{"formula": "rhombohedral AsFeO3", "sg": "No. 160", "case": "+4.5% shear strain between [1-100] and [0001]", "xc": "PBE", "hole effective mass m_h* harmonically averaged over directions [m_0]": 1.345, "highest spin magnetic moment among all atomic sites [Bohr magnetons]": 3.758, "E_strain [meV per atom]": 0.769, "shearing stress (τ) [GPa]": 0.431}
{"formula": "orthorhombic Ta2O5 (tantalum(V) oxide)", "sg": "No. 65", "xc": "PBE", "hole effective mass m_h* harmonically averaged over directions [m_0]": 2.232}
{"formula": "α-Si3N4", "sg": "P31c", "case": "-0.5% biaxial strain in the (11-20) plane", "xc": "GFN1-xTB (tight binding)", "remark": "doubtful", "hole effective mass m_h* harmonically averaged over directions [m_0]": 2.451}
{"formula": "monoclinic Mo4S3Se4Te", "sg": "No. 6", "xc": "GFN1-xTB (tight binding)", "remark": "doubtful: it relaxed to a cell whose proportions differ from the given one's by over 8%", "hole effective mass m_h* harmonically averaged over directions [m_0]": 1.061, "G_H [GPa]": 26.31, "VRH Young's modulus [GPa]": 67.63, "polycrystalline Poisson's ratio ν (Hill average)": 0.285}
{"formula": "GaAlSb2", "sg": "Cm", "case": "-1.6% uniaxial strain along [001]", "xc": "PBE", "hole effective mass m_h* harmonically averaged over directions [m_0]": 0.145}
{"formula": "wurtzite magnesia", "xc": "PBE", "hole effective mass m_h* harmonically averaged over directions [m_0]": 1.023}
{"formula": "monoclinic Cd2MgCaCl8", "sg": "No. 10", "xc": "optB88-vdW", "remark": "doubtful", "hole effective mass m_h* harmonically averaged over directions [m_0]": 1.364}
{"formula": "monoclinic Al3InPAs3", "sg": "No. 6", "case": "-2.4% uniaxial strain along [001]", "xc": "PBE+D4", "hole effective mass m_h* harmonically averaged over directions [m_0]": 0.261}
{"formula": "tetragonal SnSr2GeF8", "sg": "No. 99", "case": "on the lattice of Ba2SnGeF8", "xc": "vdW-DF-C09", "hole effective mass m_h* harmonically averaged over directions [m_0]": 4.667}
{"formula": "rhombohedral Al2GaInO6", "sg": "No. 146", "case": "at 5 GPa", "xc": "rSCAN", "remark": "doubtful", "hole effective mass m_h* harmonically averaged over directions [m_0]": 1.823}
{"formula": "rhombohedral HfCs4GeCl12", "sg": "No. 166", "xc": "PBEsol", "remark": "doubtful", "hole effective mass m_h* harmonically averaged over directions [m_0]": 2.299}
{"formula": "cubic perovskite caesium calcium bromide", "sg": "No. 221", "xc": "LDA", "hole effective mass m_h* harmonically averaged over directions [m_0]": 1.316}
{"formula": "trigonal AlScYN3", "sg": "No. 156", "case": "+1.6% uniaxial strain along [1-100]", "xc": "LDA", "hole effective mass m_h* harmonically averaged over directions [m_0]": 0.425}
{"formula": "cubic CeBaNaSbO6", "sg": "No. 216", "case": "-1.5% uniaxial strain along [111], other dimensions held", "xc": "PBEsol", "remark": "doubtful", "hole effective mass m_h* harmonically averaged over directions [m_0]": 1.895}
{"formula": "zinc-blende SiGe", "sg": "No. 216", "case": "+2% uniaxial strain along [111], other dimensions held", "xc": "GFN1-xTB (tight binding)", "hole effective mass m_h* harmonically averaged over directions [m_0]": 0.208, "E_strain [meV per atom]": 3.800, "uniaxial stress (tension positive) [GPa]": 2.622}
{"formula": "hexagonal AlGaIn2S6", "sg": "No. 187", "xc": "PBE", "hole effective mass m_h* harmonically averaged over directions [m_0]": 0.822}
{"formula": "monoclinic SnSi5C6", "sg": "No. 5", "xc": "GFN1-xTB (tight binding)", "hole effective mass m_h* harmonically averaged over directions [m_0]": 0.793, "G_H [GPa]": 123.0, "VRH Young's modulus [GPa]": 304.8, "polycrystalline Poisson's ratio ν (Hill average)": 0.239, "calculated Vickers hardness (empirical relation) [GPa]": 18.57}
{"formula": "demicheleite-(Cl) (bismuth sulfide chloride)", "sg": "No. 62", "xc": "LDA", "hole effective mass m_h* harmonically averaged over directions [m_0]": 0.548}
{"formula": "orthorhombic PbCsClI2", "sg": "No. 47", "xc": "PBE", "hole effective mass m_h* harmonically averaged over directions [m_0]": 0.535, "G_H [GPa]": 3.94, "VRH Young's modulus [GPa]": 10.88, "polycrystalline Poisson's ratio ν (Hill average)": 0.381, "speed of sound (longitudinal, polycrystalline) [km/s]": 2.114}
{"formula": "monoclinic V2MnAuO7", "sg": "No. 5", "xc": "PBE", "hole effective mass m_h* harmonically averaged over directions [m_0]": 2.630}
{"formula": "Ga5ScN6", "sg": "Cm", "xc": "vdW-DF-C09", "hole effective mass m_h* harmonically averaged over directions [m_0]": 1.208}
{"formula": "monoclinic AlGa2ScO6", "sg": "No. 8", "case": "+1.5% biaxial strain in the (100) plane, other dimensions held", "xc": "LAK", "remark": "doubtful", "hole effective mass m_h* harmonically averaged over directions [m_0]": 2.685}
{"formula": "tetragonal Ti3La2Li2O10", "sg": "No. 139", "xc": "r2SCAN", "hole effective mass m_h* harmonically averaged over directions [m_0]": 1.376}
{"formula": "rhombohedral Al2PAs", "sg": "No. 160", "xc": "PBE", "hole effective mass m_h* harmonically averaged over directions [m_0]": 0.277, "G_H [GPa]": 43.33, "VRH Young's modulus [GPa]": 108.9, "elastic modulus C11 [GPa]": 140.3, "elastic modulus C12 [GPa]": 46.05}